Crystal & Space group & System & Theory & Remark & Result \\
\hline
NbSnSe4 & - & sheet, +1% biaxial strain in its plane & PBEsol & - & D(E) averaged from about 0.2 eV below to about 0.2 eV above E$_F$ 0.450 states/eV per atom; E(ε) − E(0) 1.674 meV per atom; average in-plane stress σ$_{2D}$ (+ tensile, − compressive) 0.701 N/m \\
Zr$_2$ZnAl & P4/mmm, tetragonal & - & r2SCAN & - & D(E) averaged from about 0.2 eV below to about 0.2 eV above E$_F$ 0.788 states/eV per atom; average Fermi velocity 3.433 10⁵ m/s \\
Mo4NiGaC2 & P-6m2 & on the lattice of V4NiGaC2 & rSCAN & - & D(E) averaged from about 0.2 eV below to about 0.2 eV above E$_F$ 0.811 states/eV per atom \\
PtNi$_2$Ge$_4$ & R-3m, rhombohedral & +2.4% (0001) biaxial strain & LDA & - & D(E) averaged from about 0.2 eV below to about 0.2 eV above E$_F$ 0.338 states/eV per atom; E(ε) − E(0) 14.63 meV per atom; avg. in-plane stress (+ = tension) 6.343 GPa \\
Pt$_2$Al$_3$ & P-3m1, trigonal & +1.2% uniaxial deformation along [0001] & HSE06 & - & D(E) averaged from about 0.2 eV below to about 0.2 eV above E$_F$ 0.149 states/eV per atom; E(ε) − E(0) 1.872 meV per atom; uniaxial normal stress (compression negative) 3.081 GPa \\
PdNi$_2$InSb & P3m1, trigonal & +3% (0001) biaxial strain & LAK & - & D(E) averaged from about 0.2 eV below to about 0.2 eV above E$_F$ 0.517 states/eV per atom \\
WRu4Ag3 & I4/mmm & - & HSEsol & - & D(E) averaged from about 0.2 eV below to about 0.2 eV above E$_F$ 0.664 states/eV per atom \\
LiSe$_8$ & Cm, monoclinic & - & HSE06 & doubtful: the average over energy may be far from the value at the Fermi level itself, and can even change the other way & D(E) averaged from about 0.2 eV below to about 0.2 eV above E$_F$ 0.175 states/eV per atom \\
SnTe$_2$ & P6$_3$mc, hexagonal & -3% uniaxial deformation along [0001] & LDA & doubtful & D(E) averaged from about 0.2 eV below to about 0.2 eV above E$_F$ 0.502 states/eV per atom \\
La3Pd2 & I4/mmm & - & LDA & - & D(E) averaged from about 0.2 eV below to about 0.2 eV above E$_F$ 1.057 states/eV per atom \\
Ir2Ni & Cmcm & - & AM05 & - & D(E) averaged from about 0.2 eV below to about 0.2 eV above E$_F$ 1.196 states/eV per atom \\
TiWAl$_6$ & C2/m, monoclinic & - & WC & - & D(E) averaged from about 0.2 eV below to about 0.2 eV above E$_F$ 0.237 states/eV per atom \\
Zr$_2$PdSi$_2$ & Immm, orthorhombic & +3% [010] uniaxial strain, lateral dimensions fixed & PBEsol & - & D(E) averaged from about 0.2 eV below to about 0.2 eV above E$_F$ 0.643 states/eV per atom; E(ε) − E(0) 12.18 meV per atom; uniaxial normal stress (compression negative) 7.566 GPa \\
InGeP & P63mc & - & PBEsol & - & D(E) averaged from about 0.2 eV below to about 0.2 eV above E$_F$ 0.386 states/eV per atom \\
BaPbBi2 & Cmcm & on the lattice of BaSnBi2 & LDA & doubtful & D(E) averaged from about 0.2 eV below to about 0.2 eV above E$_F$ 0.390 states/eV per atom \\
Hf$_2$O$_3$ & C2/m, monoclinic & -1.5% uniaxial deformation along [010] & r2SCAN & - & D(E) averaged from about 0.2 eV below to about 0.2 eV above E$_F$ 0.293 states/eV per atom; E(ε) − E(0) 1.529 meV per atom; uniaxial normal stress (compression negative) -2.813 GPa \\